Q: What does r2SCAN+rVV10 give for H2 adsorbed on a full inhibitor layer of acetic acid (bound by AcOH + OH* → C2H3O2* + H2O; 3.4 per nm²) on amorphous SiO$_{2}$ with 4.1×10¹⁴ OH/cm² (A = 1.45 nm² per cell) (remark: one patch of a glass that a learned potential made; the slab has a lower form)?
A: The change in the cell's dipole moment on adsorption (positive if its positive end points outward) is 0.00 e Å, the zero-point correction to the adsorption energy is 0.06 eV and the harmonic entropy of adsorption (250 °C, 1 bar) is -74 J/(mol K).